Computed values

With r2SCAN+D4, we obtain for NbOCl2 in #5 a net magnetic moment of 0.00 μB/atom.